Simulation summary

SnHfO₄ (Cmmm), substitutional aluminum on the tin site, substitution level 1/8 by HSE06 hybrid DFT → theoretical max. energy gap near E_F 4.019 eV, theoretical electronic gap between occupied and empty levels 0.000 eV
NbInS2, (11-20) film, about 8 Å thick, with V for the outermost Nb by DFT (PBEsol) → density of states N(E) averaged over approximately E_F ± 0.2 eV 0.666 states/eV per atom, spin polarization P close to the Fermi level 58.80 %, maximum local spin moment 1.230 Bohr magnetons
Ga₅AlAg₁₂ (P6̄2m) by r2SCAN meta-GGA (remark: doubtful: the k-mesh, or the interpolation on it, may be too coarse) → lattice constant a 7.716 Å, c 5.837 Å
Sn₃Rh₂(112̄0) surface (P6₃/mmc), slab thickness = 4.2 Å by HSE06 hybrid DFT → theoretical electronic band gap 0.00 eV